| formula | space group | system | theory | remark | result |
|---|---|---|---|---|---|
| YSi | Cmcm | Y self-interstitial | LAK + defect scattering theory | not checked against measurements | residual resistivity in the dilute limit (averaged over directions) 54.5 μΩ cm per at.% |
| TiSi$_2$ | Fddd | substitutional Sb on the Ti site, with a the shortest axis and c the longest | PBEsol + defect scattering theory | not checked against measurements | residual resistivity in the dilute limit (averaged over directions) 36.2 μΩ cm per at.% |
| Al$_3$Ti | I4/mmm | substitutional Ni on the Al site, the 2b Al site, D022 structure | r²SCAN + defect scattering theory | not checked against measurements; it's magnetic in only some functionals | residual resistivity in the dilute limit (averaged over directions) 18.9 μΩ cm per at.%; residual resistivity in the dilute limit (along a) 17.3 μΩ cm per at.%; residual resistivity in the dilute limit (along c) 22.0 μΩ cm per at.% |
| PtAl | P213 | Pt vacancy | RPBE + defect scattering theory | not checked against measurements; only the initial slope, as a whole at.% may add far less; spin-orbit coupling would change it | residual resistivity in the dilute limit 44.1 μΩ cm per at.% |